Simulation summary

r2SCAN with semicore states gives an O atom (bonded to 3 In and 1 Zn at 1.98 to 2.48 Å) in amorphous In-Zn-O with In:Zn = 1:1 (defect-free, quenched sample 7) (remark: such values missed their lab check; a learned potential made the glass) a quadrupole coupling C_Q of ¹⁷O of -1.48 MHz.
HSE06 predicts that the (Y_Hf–Sr_Hf) defect complex in ferroelectric orthorhombic HfO2 (charge 0, spin 1/2, about C1 symmetry, nucleus: Hf with 7 O at 2.06 to 2.27 Å, 2.1 Å from the atom with the most spin) (remark: a lower, rearranged state exists; the electron may be partly the host's own) has a net spin on the atom (in its Voronoi cell) of -0.012 electrons, a net s spin on the atom (in its PAW sphere) of -0.001 electrons, a net p spin on the atom (in its PAW sphere) of -0.001 electrons and a net d spin on the atom (in its PAW sphere) of -0.012 electrons.
LAK on r2SCAN geometries gives an O atom (bonded to 2 In and 1 Zn at 2.02 to 2.20 Å) in amorphous In-Zn-O with In:Zn = 1:2 (defect-free, quenched sample 7) (remark: such values missed their lab check; a learned potential made the glass) a quadrupole coupling C_Q of ¹⁷O of 3.04 MHz.
r2SCAN+rVV10 predicts that the removal of one surface atom as PdCl2(g) on initially clean Pd(111) after adsorption of 11.4 Cl atoms per nm² (0.79 nm² cell) (remark: not checked against measurements; a rebuilt layer, which a real surface needn't reach; an upper bound; its electronic state is in doubt; r2SCAN+rVV10's magnetism here may be an artefact) has a removal energy (at the easiest site found, with any ligands taken from the surface) of 2.92 eV.
HSE06 predicts that Sr on Al's site in wurtzite AlN [P63mc] (charge 0, spin 1/2, about Cs symmetry, nucleus: Al with 4 N at 1.87 to 1.90 Å, 4.48 Å from the atom with the most spin, mean of 2 alike) (remark: the isotropic part lacks core polarization) has a principal ²⁷Al hyperfine value (smallest in size) of 2.32 MHz, a principal ²⁷Al hyperfine value (middle in size) of 2.35 MHz and a principal ²⁷Al hyperfine value (largest in size) of 7.33 MHz.
TASK on r2SCAN geometries predicts that MgZnO2, Pmc2₁ phase, with 12.5% of Zn replaced by Ce (2.6 × 10^21 cm^-3) (ordered alloy, periodic array of neutral dopants, at the undoped r2SCAN lattice, no spin-orbit coupling) (remark: not checked against measurements; its carriers are neither clearly free nor bound) has a shift of the valence band edge on doping (aligned at the host's cores) of -0.131 eV, a spectral weight kept by the valence band edge of 85 %, a share of the valence band edge on Ce of 0.2 % and a spin splitting of the valence band edge (minority minus majority) of 0.003 eV.
rev-vdW-DF2 predicts that a bilayer of MoSiGeN4 (N-Si-N-Mo-N-Ge-N from the bottom) sliding from AbBcBbA BaAcAaB to AbBcBbA CbBaBbC stacking (sites lettered from the bottom, anions in capitals) (remark: not checked against measurements) has a lattice constant (fixed at the lone layer's) of 2.955 Å, a change in the electrostatic potential step (vacuum above minus below) of 93.6 mV, a switchable 2D polarization (half the magnitude of the change in the vertical dipole per area) of 0.415 pC/m and a peak interlayer shear stress (out of AbBcBbA BaAcAaB stacking) of 1088 MPa.
r2SCAN with half a core hole predicts that an O atom (neighbours Ga at 1.85 Å (which has 4 O), Ga at 1.90 Å (4 O), Zn at 1.94 Å (4 O); 2.88 Å from the defect) at an O vacancy (charge +2; the missing O was bonded to 1 Ga and 3 Zn; nearest metals Zn at 2.1 Å, Ga at 2.3 Å, Zn at 2.5 Å, Zn at 2.7 Å and Zn at 2.9 Å) in amorphous Ga-Zn oxide (Ga:Zn = 1:2) (1 eV broadening, energy scale calibrated to ZnO's measured peak) (remark: not checked against measurements; a learned potential made the glass; includes a lasting rearrangement of the glass) has a peak cross-section of the O K-edge absorption (the only peak) of 1.67 Mb.
rev-vdW-DF2 gives the band of the Ru-O stretch of OH bonded to Ru (mixed with the skeletal bend at C bonded to O and Ru; skeletal bend at Ru bonded to two C and three O; one mode per cell) at the reacting site after the step O-Ru(C5H5)(CO)2* + H2O → O-Ru(OH)(CO)2* + CpH (earlier: RuCpEt(CO)2 binds at O-H and loses Et as C2H6) on hydroxylated α-cristobalite SiO2(101) (single silanols, 4.9 OH/nm²) (1.6 nm² cell) (remark: such values missed their lab check in r2SCAN+rVV10; the product may have lower forms; less sure, as it couples to atoms that were held) a harmonic wavenumber of 486 cm-1.
r2SCAN+rVV10 predicts that an O₂Si-back-bonded Si dangling bond near the SiO2/Si(110) interface (1.4 Å into the amorphous SiO2 from interface 1, total charge 0, reaction: Si-F + H2O → Si-OH + HF) (remark: one path at one site in one model; not checked against measurements) has an energy of the initial state relative to the neutral passivated site alone and H2O in the gas of -0.61 eV.
r2SCAN with semicore states gives an O atom (bonded to 2 In and 1 Ga at 1.82 to 2.14 Å) in a-InGaZnO (In:Ga:Zn = 4:1:1) (defect-free, quenched sample 7) (remark: such values missed their lab check; a learned potential made the glass) a quadrupole coupling C_Q of ¹⁷O of 4.62 MHz.
r2SCAN+rVV10 gives the reaction ZrCl4 → ZrCl3* + Cl* (dissociative adsorption) on bare wurtzite ZnO(10-10) (1.34 nm² cell) a Zr-O distance at the transition state (a bond that the reaction forms) of 2.01 Å, a Cl-Zn distance at the transition state (a bond that the reaction forms) of 2.22 Å and a Zr-Cl distance at the transition state (a bond that the reaction breaks) of 3.54 Å.
PBE0-D3(BJ)//ωB97X-D3(BJ) gives the gas-phase oxygen transfer NbHCp2 + N2O → NbH(O)Cp2 + N2 (remark: the same calculation in ωB97M-V missed its lab check on activation energies; a far lower saddle may exist) an activation enthalpy at 298 K (from separated reactants, singlet path) of -39.5 kJ/mol.
r2SCAN+rVV10//rev-vdW-DF2 gives BH on Rh(100) (remark: the same calculation in rev-vdW-DF2 missed its lab check; some starts fell apart, so it may be short-lived) a formation energy (against BH3(g) and H2(g)) of -2.75 eV.
transition-state theory on HSE06-D3(BJ)//r2SCAN+rVV10 predicts that the etch step (*N)2Si(OH)2 + H2O(g) → (*N)Si(OH)3 + *NH (H2O breaking the Si-N back bond; once the site has reacted with 1 H2O; the site also has a dative bond to *NH2) on β-Si3N4(0001) surface with 6.0 OH groups and 6.0 NH groups per nm² (1.50 nm² cell) (remark: r2SCAN+rVV10 missed its lab check on barriers; a higher saddle may lie on the way; includes the relief of any strain from the step before; the surface is metastable, as it has a lower form) has a log10 of the rate of crossing the barrier in s⁻¹ (from the gas at 1 Torr, per free site, 250 °C) of -4.2, a log10 of the rate of crossing the barrier in s⁻¹ (from the gas at 1 Torr, per free site, 600 °C) of -1.8, a log10 of the rate constant of crossing the barrier in s⁻¹ (from the adsorbed state, 25 °C) of -9.1, a log10 of the rate constant of crossing the barrier in s⁻¹ (from the adsorbed state, 250 °C) of 0.1 and a log10 of the rate constant of crossing the barrier in s⁻¹ (from the adsorbed state, 600 °C) of 5.0.
r2SCAN predicts that P on Te's site in ZnTe [F-43m] (charge -1) has an on-site force constant of P (in any direction) of 11.2 eV/Å².